## monoclinic SrAl₂O₄ (C2)
r2SCAN+rVV10 results
ρ_calc: 3.58 g/cc
energy relative to competing phases: 15 meV/atom
cohesive energy E_c: 6.31 eV/atom

## orthorhombic Ti₃Rh₅ (Pbam), (201) surface plane
r²SCAN results
remark: on (201), next to Rh and Ti
final-state energy for H₂O dissociation onto adjacent sites (r2SCAN): -2.23 eV

## orthorhombic La₂Pt₄In₃ (Cmce)
r²SCAN results
ρ_calc: 12.01 g/cc
energy relative to competing phases: 31 meV/atom
cohesive energy E_c: 5.14 eV/atom
DOS at E_F: 0.50 per eV per atom

## changchengite (BiIrS)
a search for surface states (r2SCAN) results
remark: may differ on a face or cut of like energy; a narrow gap among heavy atoms, without spin-orbit coupling
computed extension of empty surface states into the gap from the conduction band edge: 0.32 eV
computed in-gap extent of occupied surface states above the bulk VBM: 0.27 eV
computed combined extension of occupied and unoccupied surface states into the gap: 0.59 eV